{"formula": "Ti2Pd2GaBi", "sg": "I-42d", "xc": "r²SCAN", "volume [Å³ per atom]": 19.2}
{"formula": "Al4Au3Ac2Ge", "sg": "P-4m2, no. 115", "xc": "r²SCAN", "volume [Å³ per atom]": 21.7}